Computed values

Formula & Method & Remark & Result \\
\hline
copper diffusion along the Σ5 (310)[001] symmetric tilt grain boundary in fcc iridium & DFT (PBEsol) & the same calculation in r2SCAN missed its lab check & Q along [001] (formation + migration) 2.29 eV; Q along [1$\bar{3}$0] (formation + migration) 2.25 eV; activation energy in the easiest direction minus the bulk value -2.11 eV; E$_{a}$,gb(min) − E$_{a}$,bulk + ΔE$_{seg}$ -2.34 eV \\
Pt diffusion along the (10-12)[1-210] symmetric tilt grain boundary in hcp Ru & RPBE & the same calculation in r2SCAN missed its lab check & Q along [1$\bar{2}$10] (formation + migration) 3.61 eV; Q along [10$\bar{1}$$\bar{1}$] (formation + migration) 3.87 eV; activation energy in the easiest direction minus the bulk value -1.07 eV; E$_{a}$,gb(min) − E$_{a}$,bulk + ΔE$_{seg}$ -1.24 eV \\
F diffusion along the bcc-W Σ13 (510)[001] symmetrical tilt grain boundary & r2SCAN meta-GGA & this method missed its lab check & Q along [001] (formation + migration) 0.72 eV; Q along [1$\bar{5}$0] (formation + migration) 3.71 eV; activation energy in the easiest direction minus the bulk value -0.24 eV; E$_{a}$,gb(min) − E$_{a}$,bulk + ΔE$_{seg}$ -3.94 eV \\
Pt diffusion along the Σ3 (111)[1-10] symmetric tilt grain boundary in fcc Cu & r2SCAN meta-GGA & this method missed its lab check & Q along [1$\bar{1}$0] (formation + migration) 2.23 eV; Q along [11$\bar{2}$] (formation + migration) 2.23 eV; activation energy in the easiest direction minus the bulk value -0.08 eV; E$_{a}$,gb(min) − E$_{a}$,bulk + ΔE$_{seg}$ -0.06 eV \\